Simulation summary

Ag<sub>2</sub>CdGeTe<sub>4</sub> (I-4, no. 82), temperature: 300 | Boltzmann equation in PBEsol | mean frequency-normalised phonon broadening at room temperature from Boltzmann transport with the PBEsol functional: 3.85 % | ratio of off-diagonal to total phonon thermal conductivity at room temperature in a PBEsol BTE calculation: 6.17 %
Hg<sub>2</sub>CdTe<sub>3</sub> (Cc, no. 9), temperature: 300 | Boltzmann equation in PBEsol | mean frequency-normalised phonon broadening at room temperature from Boltzmann transport with the PBEsol functional: 4.28 %
SrCu<sub>3</sub>Sn<sub>4</sub>O<sub>12</sub> (Im-3, no. 204), temperature: 300 | Boltzmann equation in PBEsol | mean frequency-normalised phonon broadening at room temperature from Boltzmann transport with the PBEsol functional: 1.39 % | ratio of off-diagonal to total phonon thermal conductivity at room temperature in a PBEsol BTE calculation: 4.76 %
CaScO(BO<sub>3</sub>) (Pnma, no. 62), temperature: 300 | Boltzmann equation in PBEsol | mean frequency-normalised phonon broadening at room temperature from Boltzmann transport with the PBEsol functional: 8.66 %